First-principles data

crystal  symmetry  system  theory  remark  result
In$_2$Pd$_3$  P$\bar{3}$m1, No. 164  -  AM05  -  formation energy from the elements -0.4 eV atom⁻¹
MoWS$_3$Se  -  isolated sheet, +1% uniaxial strain in its plane, at right angles to a shortest lattice vector  HSE  doubtful  VBM depth below vacuum 6.3 eV
WTiSi3C5  P3m1  -  r²SCAN  -  formation energy from the elements 0.0 eV atom⁻¹
Al$_3$RhMg$_2$  R$\bar{3}$m, No. 166  at 5 GPa  GGA-PBEsol  -  average volume per atom 16 Å³/atom
AlFe$_6$Ge  P$\bar{6}$m2, No. 187  spins alternating (0001) planes  r²SCAN  -  density of states within about 0.2 eV of the Fermi energy 0.887 states/eV per atom; spin polarization near the Fermi level 0.91 %; maximum site-projected spin moment 2.612 μB; energy relative to the ferromagnetically initialized state 222.8 meV per Fe atom
manganese iron zirconium germanide MnFeZrGe2  I-4m2  under 3 GPa  LDA  -  magnetic moment 0.7 μ_B/atom
ZnCd$_4$O$_5$  R3m, No. 160  -  r²SCAN  -  average volume per atom 16 Å³/atom
Au$_2$MgCa$_2$  Immm, No. 71  -  GGA-PBEsol  -  mass density 6.960 g/cm³; average distance from each atom to its closest neighbor 2.909 Å; lattice constant a 4.343 Å; unit-cell edge length b 6.276 Å; cell parameter along the c axis 8.724 Å; mean Au-site bond distance (CN = 3) 2.793 Å